Simulation summary

r²SCAN run on Bi in place of Ge or Si at the interface of Si0.5Ge0.5 on Ge(001), 1.55×10¹⁴ per cm² (remark: the alloy is an ordered stand-in) finished: ΔE_seg (bulk Ge → interface) = -0.08 eV, dopant energy at the interface relative to that in bulk Si0.5Ge0.5 = 0.03 eV, partitioning energy (bulk Si0.5Ge0.5 minus bulk Ge) = -0.12 eV
HSE run on substitutional As impurity (Ge or Si site) at the Si0.5Ge0.5-on-Si(001) interface, 1.69×10¹⁴ per cm² (remark: the alloy is an ordered stand-in) finished: ΔE_seg (bulk Si → interface) = 0.00 eV, dopant energy at the interface relative to that in bulk Si0.5Ge0.5 = -0.07 eV, partitioning energy (bulk Si0.5Ge0.5 minus bulk Si) = 0.07 eV
r²SCAN run on W in place of Ti at the interface of TiSi(111) on Si(001), 1.12×10¹⁴ per cm² (remark: an idealized interface; this method failed its lab check) finished: dopant energy at the interface relative to that in bulk TiSi = -0.49 eV, change in n-type Schottky barrier height (doped − undoped) = -0.05 eV
r²SCAN run on scandium impurity on the Ti site at the C49 TiSi2(021)/Si(110) interface, 0.6×10¹⁴ per cm² (remark: the contact is strongly strained; an idealized interface; this method failed its lab check) finished: difference in dopant formation energy, interface minus bulk C49-TiSi2 = -0.82 eV
r²SCAN run on Ga in place of Si at the interface of TiSi(001) on Si(111), 1.95×10¹⁴ per cm² (remark: the contact is strongly strained; an idealized interface; this method failed its lab check) finished: ΔE_seg (bulk Si → interface) = -0.86 eV, dopant energy at the interface relative to that in bulk TiSi = -0.52 eV, partitioning energy (bulk TiSi minus bulk Si) = -0.34 eV
r²SCAN run on interstitial fluorine atom at the interface of Al0.25Ga0.75N grown on (0001)-oriented GaN, 2.85×10¹⁴ per cm² finished: dopant energy at the interface relative to that in bulk GaN = -0.15 eV, dopant energy at the interface relative to that in bulk Al0.25Ga0.75N = -0.06 eV, partitioning energy (bulk Al0.25Ga0.75N minus bulk GaN) = -0.08 eV
HSE run on gallium replacing silicon at the interface between ScSi(010) and Si(001), 1.69×10¹⁴ per cm² (remark: the reference site may not be converged; a lone dopant may differ; an idealized interface; the same calculation in r2SCAN failed its lab check) finished: ΔE_seg (bulk Si → interface) = -1.33 eV, dopant energy at the interface relative to that in bulk ScSi = -0.81 eV, partitioning energy (bulk ScSi minus bulk Si) = -0.52 eV
r²SCAN run on Sb impurity on a mixed (Ge,Si) site at the interface between NiSi0.5Ge0.5(10-1) and Si0.5Ge0.5(111), 1.88×10¹⁴ per cm² (remark: a nearly equal site gives another shift; an idealized interface; this method failed its lab check) finished: dopant energy at the interface relative to that in bulk Si0.5Ge0.5 = -0.94 eV, dopant energy at the interface relative to that in bulk NiSi0.5Ge0.5 = -0.53 eV, partitioning energy (bulk NiSi0.5Ge0.5 minus bulk Si0.5Ge0.5) = -0.40 eV, change in n-type Schottky barrier height (doped − undoped) = -0.05 eV
r²SCAN run on hydrogen interstitial at the TiGe2(010)/Ge(001) interface, 1.24×10¹⁴ per cm² (remark: another sort of site lies lower; the contact is strongly strained; an idealized interface; this method failed its lab check) finished: ΔE_seg (bulk Ge → interface) = -1.60 eV, dopant energy at the interface relative to that in bulk TiGe2 = -0.39 eV, partitioning energy (bulk TiGe2 minus bulk Ge) = -1.21 eV
HSE run on Al in place of Ge at the interface of GaAs on Ge(001), 1.55×10¹⁴ per cm² finished: ΔE_seg (bulk Ge → interface) = -0.72 eV
HSE run on Al_Ga or Al_In substitutional defect at the TiN(001)/In0.5Ga0.5As(001) interface, 1.44×10¹⁴ per cm² (remark: an idealized interface; the same calculation in r2SCAN failed its lab check on Si and Ge) finished: dopant energy at the interface relative to that in bulk In0.5Ga0.5As = -0.09 eV
HSE run on O-on-As or O-on-P substitutional defect at the interface of In0.5Al0.5As on (001) InP, 1.43×10¹⁴ per cm² finished: dopant energy at the interface relative to that in bulk InP = -0.33 eV, dopant energy at the interface relative to that in bulk In0.5Al0.5As = 0.50 eV, partitioning energy (bulk In0.5Al0.5As minus bulk InP) = -0.83 eV
r²SCAN run on Se-on-As or Se-on-P substitutional defect at the interface of In0.5Ga0.5P on (001) GaAs, 0.78×10¹⁴ per cm² finished: dopant energy at the interface relative to that in bulk GaAs = -0.15 eV, dopant energy at the interface relative to that in bulk In0.5Ga0.5P = 0.01 eV
r²SCAN run on Sc impurity on the Ni site at the interface between NiSi0.5Ge0.5(010) and Si0.5Ge0.5(001), 1.62×10¹⁴ per cm² (remark: another sort of site lies lower; a lone dopant may differ; an idealized interface; this method failed its lab check) finished: dopant energy at the interface relative to that in bulk NiSi0.5Ge0.5 = -1.51 eV, change in n-type Schottky barrier height (doped − undoped) = -0.13 eV
r²SCAN run on Cu as an interstitial at the interface of InAs on GaSb(001), 1.33×10¹⁴ per cm² finished: dopant energy at the interface relative to that in bulk GaSb = -0.12 eV, dopant energy at the interface relative to that in bulk InAs = 0.01 eV, partitioning energy (bulk InAs minus bulk GaSb) = -0.13 eV
r²SCAN run on Pt in place of W at the interface of WSi2(110) on Si(001), 0.56×10¹⁴ per cm² (remark: another sort of site lies lower; an idealized interface; this method failed its lab check) finished: dopant energy at the interface relative to that in bulk WSi2 = -2.66 eV, change in n-type Schottky barrier height (doped − undoped) = 0.03 eV
r²SCAN run on Na_i at the Ge/Si(110) heterointerface, 1.59×10¹⁴ per cm² finished: ΔE_seg (bulk Si → interface) = -0.36 eV, ΔE_seg (bulk Ge → interface) = 0.01 eV, partitioning energy (bulk Ge minus bulk Si) = -0.37 eV
HSE run on S in place of C at the interface of Mo(110) on 4H-SiC(0001), 1.22×10¹⁴ per cm² (remark: the reference site may not be converged; a lone dopant may differ; an idealized interface; the same calculation in r2SCAN failed its lab check on Si and Ge) finished: ΔE_seg from 4H-SiC = -4.09 eV
r²SCAN run on interstitial O at the TiN(001)/Si(001) interface, 1.35×10¹⁴ per cm² (remark: the contact is strongly strained; an idealized interface; this method failed its lab check) finished: ΔE_seg (bulk Si → interface) = -1.64 eV, dopant energy at the interface relative to that in bulk TiN = -5.66 eV, partitioning energy (bulk TiN minus bulk Si) = 4.02 eV
HSE run on Pt substituting for Ni at the NiSi2(110)/Si(110) interface, 1.59×10¹⁴ per cm² (remark: another sort of site lies lower; an idealized interface; the same calculation in r2SCAN failed its lab check) finished: dopant energy at the interface relative to that in bulk NiSi2 = -0.30 eV, change in n-type Schottky barrier height (doped − undoped) = 0.01 eV
HSE run on substitutional Bi on the Ge site at the GaAs/Ge(110) interface, 1.46×10¹⁴ per cm² finished: ΔE_seg (bulk Ge → interface) = -0.02 eV
r²SCAN run on H as an interstitial at the interface of In0.5Al0.5As on In0.5Ga0.5As(001), 1.44×10¹⁴ per cm² finished: dopant energy at the interface relative to that in bulk In0.5Ga0.5As = 0.03 eV, dopant energy at the interface relative to that in bulk In0.5Al0.5As = -0.23 eV, partitioning energy (bulk In0.5Al0.5As minus bulk In0.5Ga0.5As) = 0.26 eV
r²SCAN run on TiN(001)/Si(001) interface with C substituted for Si, 1.35×10¹⁴ per cm² (remark: an idealized interface; this method failed its lab check) finished: ΔE_seg (bulk Si → interface) = -0.90 eV, change in n-type Schottky barrier height (doped − undoped) = -0.16 eV
r²SCAN run on In in place of Ge or Si at the interface of Si0.75Ge0.25 on Si(110), 1.19×10¹⁴ per cm² (remark: the alloy is an ordered stand-in) finished: ΔE_seg (bulk Si → interface) = -0.11 eV, dopant energy at the interface relative to that in bulk Si0.75Ge0.25 = 0.02 eV, partitioning energy (bulk Si0.75Ge0.25 minus bulk Si) = -0.12 eV
r²SCAN run on Cl as an interstitial at the interface of AlN on GaN(0001), 2.85×10¹⁴ per cm² finished: dopant energy at the interface relative to that in bulk GaN = -0.21 eV, dopant energy at the interface relative to that in bulk AlN = -0.47 eV, partitioning energy (bulk AlN minus bulk GaN) = 0.26 eV
r²SCAN run on substitutional In on the Si site at the GaP/Si(001) interface, 0.84×10¹⁴ per cm² finished: ΔE_seg (bulk Si → interface) = -0.86 eV
HSE run on carbon replacing silicon at the interface between NiSi(010) and Si(001), 1.69×10¹⁴ per cm² (remark: another sort of site lies lower; an idealized interface; the same calculation in r2SCAN failed its lab check) finished: ΔE_seg (bulk Si → interface) = -0.82 eV, dopant energy at the interface relative to that in bulk NiSi = -2.89 eV, partitioning energy (bulk NiSi minus bulk Si) = 2.07 eV, change in n-type Schottky barrier height (doped − undoped) = 0.01 eV
HSE run on interstitial fluorine impurity at the film-substrate interface of GeO2 on Ge(001), 1.55×10¹⁴ per cm² (remark: a nearly equal site gives another shift; a lone dopant may differ; an idealized interface; this method failed its lab check) finished: ΔE_seg (bulk Ge → interface) = -0.96 eV
r²SCAN run on Ge replacing Si at the interface between Si(001) and SiO2, graded interface structure, 0.42×10¹⁴ per cm² (remark: an idealized interface; this method failed its lab check) finished: ΔE_seg (bulk Si → interface) = -0.07 eV, upward shift of the SiO2 band edges relative to silicon caused by the dopant = -0.01 eV
r²SCAN run on substitutional Pt on the Al site at the Al(001)/Si(001) interface, 0.42×10¹⁴ per cm² (remark: the contact is strongly strained; an idealized interface; this method failed its lab check) finished: ΔE_seg (bulk Al → interface) = -0.40 eV
r²SCAN run on substitutional P on the Si site at the C54-TiSi2(311)/Si(111) interface, 1.3×10¹⁴ per cm² (remark: the contact is strongly strained; the reference site may not be converged; an idealized interface; this method failed its lab check) finished: ΔE_seg (bulk Si → interface) = -0.97 eV, dopant segregation energy, C54 TiSi2 bulk to interface = -0.24 eV, dopant partitioning energy, C54-TiSi2 relative to Si = -0.73 eV
r²SCAN run on W in place of Ni at the interface of NiSi0.5Ge0.5(10-1) on Si0.5Ge0.5(111), 1.88×10¹⁴ per cm² (remark: a nearly equal site gives another shift; an idealized interface; this method failed its lab check) finished: dopant energy at the interface relative to that in bulk NiSi0.5Ge0.5 = -0.74 eV, change in n-type Schottky barrier height (doped − undoped) = 0.05 eV